DFT results

Formula & Symmetry & System & Method & Mean distance from O to 3 Si neighbours (for the defect's O with the shorter distance to its nearest Si) [Å] & Mean distance from O to 3 Si neighbours (for the defect's O with the longer distance to its nearest Si) [Å] \\
\hline
3C-SiC & F$\bar{4}$3m, cubic & $\mathrm{O_{C}}$–$\mathrm{O_{C}}$ pair, 3C, q = +2, Cs symmetry & HSE06 at r2SCAN's lattice & 1.806 & 1.861 \\